{"compound": "amorphous HfO₂ surface with an OH density of 6.7 nm⁻²", "system": "reaction HfCl4 → HfCl3* + Cl* at a full inhibitor layer of 1,2,4-triazole (bound by triazole + OH* → C2H2N3* + H2O; 4.2 per nm²), less one molecule per cell,, slab cell with a surface area of 1.19 nm²", "method": "ωB97M-V//r²SCAN+rVV10", "remark": "not checked against measurements; one patch of a glass that a learned potential made", "reaction energy (from the separated reactants to the adsorbed products) [eV]": -1.73}
{"compound": "amorphous Si₃N₄ with surface densities of 4.3 NH₂ and 4.3 NH per nm²", "system": "tricarbonyl(trimethylenemethane)ruthenium adsorbed on a full inhibitor layer of phenol (bound by phenol → C6H5O* + H*; 1.7 per nm²), slab cell with a surface area of 1.16 nm²", "method": "transition-state theory on rev-vdW-DF2//r²SCAN+rVV10", "remark": "not checked against measurements; one patch of a glass that a learned potential made; the slab has a lower form; with estimated vibrations", "Arrhenius activation energy of molecular desorption (250 °C) [eV]": 0.53, "log10 of the rate constant of molecular desorption in s⁻¹ (150 °C)": 11.2, "log10 of the rate constant of molecular desorption in s⁻¹ (250 °C)": 12.5}
{"compound": "clean (0001) facet of Ru", "system": "reaction Ru(tmm)(CO)3 → Ru(tmm)(CO)3* (between the inhibitors; Ru(tmm)(CO)3 = tricarbonyl(trimethylenemethane)ruthenium) at a full inhibitor layer of acetone (bound by acetone → C3H5O* + ½ H2; 4.4 per nm²), less one molecule per cell,, slab cell with a surface area of 1.57 nm²", "method": "rev-vdW-DF2//r²SCAN+rVV10", "remark": "not checked against measurements; the inhibitors move aside, over an unknown barrier", "reaction energy (from the separated reactants to the adsorbed products) [eV]": -2.29}
{"compound": "hydroxylated w-ZnO(0001) with 5.6 bridging OH nm⁻²", "system": "bis(ethylcyclopentadienyl)ruthenium adsorbed, slab cell with a surface area of 1.08 nm²", "method": "r²SCAN+rVV10", "remark": "not checked against measurements; the polar slab has an unscreened field", "molecular adsorption energy (negative if bound) [eV]": -1.16}
{"compound": "amorphous SiO₂ surface with an OH density of 4.1 nm⁻²", "system": "bis(cyclopentadienyl)nickel adsorbed, slab cell with a surface area of 1.45 nm²", "method": "r²SCAN+rVV10", "remark": "not checked against measurements; one patch of a glass that a learned potential made; the slab has a lower form", "molecular adsorption energy (negative if bound) [eV]": -0.85}
{"compound": "clean (111) facet of Pt", "system": "tricarbonyl(trimethylenemethane)ruthenium adsorbed on a full inhibitor layer of pyridine (bound by pyridine → C5H4N* + ½ H2; 4.2 per nm²), slab cell with a surface area of 1.67 nm²", "method": "transition-state theory on optB88-vdW//r²SCAN+rVV10", "remark": "not checked against measurements; with estimated vibrations", "log10 of the rate constant of molecular desorption in s⁻¹ (150 °C)": 11.4, "log10 of the rate constant of molecular desorption in s⁻¹ (250 °C)": 12.6}
{"compound": "amorphous WO3 with 4.1 OH per nm² (a model of tungsten's native oxide)", "system": "reaction C4H10O3P* + H* → C4H10 + HO3P* at a full inhibitor layer of butylphosphonic acid (bound by BuPO3H2 + OH* → PC4H10O3* + H2O; 1.4 per nm²), 1.46 nm² cell", "method": "transition-state theory on rev-vdW-DF2//r²SCAN+rVV10", "remark": "r2SCAN+rVV10 missed its lab check on layers' densities and losses; a lower path may exist; one patch of a glass that a learned potential made; other bonds change too; with estimated vibrations", "log10 of the net rate per site in s⁻¹, ignoring competing reactions (150 °C)": -18.4, "log10 of the net rate per site in s⁻¹, ignoring competing reactions (250 °C)": -12.4, "log10 of the net rate per site in s⁻¹, ignoring competing reactions (350 °C)": -8.4, "log10 of the net rate per site in s⁻¹, ignoring competing reactions (450 °C)": -5.4}
{"compound": "bare Cu(111)", "system": "reaction Ru(EtCp)2 → C14H17Ru* + H* (by C-H scission; Ru(EtCp)2 = bis(ethylcyclopentadienyl)ruthenium) at a full inhibitor layer of octylphosphonic acid (bound by OctPO3H2 → PC8H18O3* + ½ H2; 5.4 per nm²), 1.48 nm² cell, gas at 10 Pa", "method": "transition-state theory on r²SCAN+rVV10", "remark": "not checked against measurements; a surface atom is drawn up, over an unknown barrier; from a constrained structure, not a true saddle; the inhibitors move aside, over an unknown barrier; with estimated vibrations", "Arrhenius activation energy of the reaction from the adsorbed state (250 °C) [eV]": 6.66, "log10 of the prefactor of the reaction from the adsorbed state in s⁻¹ (250 °C)": 13.9, "log10 of the rate constant of the reaction from the adsorbed state in s⁻¹ (250 °C)": -50.3, "log10 of the reaction probability per collision (250 °C)": -64.9}
{"compound": "bare TiN(100) surface", "system": "reaction [C4H9S]* + WCl5 → Cl* + [C4H9S]WCl4 at a full inhibitor layer of butanethiol (bound by BuSH → C4H9S* + ½ H2; 5.6 per nm²), cell footprint 1.78 nm², gas pressure set to 10 Pa", "method": "transition-state theory on optB88-vdW//r²SCAN+rVV10", "remark": "not checked against measurements; from a constrained structure, not a true saddle; in the adsorbed product the ligand only bridges to the surface; other bonds change too; the reference layer relaxed to a lower form; the top is only an upper limit; the top may be a constrained point on the way into the layer; with estimated vibrations", "log10 of the reverse rate constant in s⁻¹ (400 °C)": 1.6}
{"compound": "Si(100)-2×1 fully covered by H–Si–Si–NH₂ dimers with the same orientation along the row", "system": "tricarbonyl(trimethylenemethane)ruthenium adsorbed on a full inhibitor layer of butanethiol (bound by BuSH + NH2* → C4H9S* + NH3; 3.4 per nm²), less one molecule per cell,, slab cell with a surface area of 1.18 nm²", "method": "optB88-vdW//r²SCAN+rVV10", "remark": "not checked against measurements", "molecular adsorption energy (negative if bound) [eV]": -0.82}
{"compound": "Mo(110), with half a layer of O in threefold hollows (2×1)", "system": "bis(ethylcyclopentadienyl)ruthenium adsorbed on a full inhibitor layer of butanethiol (bound by BuSH → C4H9S* + ½ H2; 5.0 per nm²), 1.82 nm² cell", "method": "r²SCAN+rVV10", "remark": "not checked against measurements", "molecular adsorption energy (negative if bound) [eV]": -0.83}
{"compound": "OH-terminated wz-CoO(0001), 5.7 bridge-bonded OH per nm², a model for cobalt's native oxide", "system": "(1,3-cyclohexadiene)(p-cymene)ruthenium adsorbed, slab cell with a surface area of 1.40 nm²", "method": "transition-state theory on HSE06-D3(BJ)//r²SCAN+rVV10", "remark": "not checked against measurements", "Arrhenius activation energy of molecular desorption (250 °C) [eV]": 1.12, "log10 of the rate constant of molecular desorption in s⁻¹ (150 °C)": 5.4, "log10 of the rate constant of molecular desorption in s⁻¹ (250 °C)": 7.9, "log10 of the rate constant of molecular desorption in s⁻¹ (350 °C)": 9.7, "log10 of the rate constant of molecular desorption in s⁻¹ (450 °C)": 10.9}